crystal; space group; method; formation energy [eV/atom]
La3Mo14O30; P1; r2SCAN+U; -2.25
Y2Ir6B; Fm-3m, cubic; r2SCAN; -0.71
Na4Cd3MoO8; R-3m, rhombohedral; r2SCAN; -1.68
LiCa3Si2N5; C2/c, monoclinic; r2SCAN; -1.33
K3Na3MnBr8; R-3m; r2SCAN+U+rVV10; -1.75
K2SiO2(NH2)2; P21/c; r2SCAN; -1.25
Zr2GeTe; R3m, rhombohedral; r2SCAN; -0.97
YPtGe2; Immm; r2SCAN; -0.94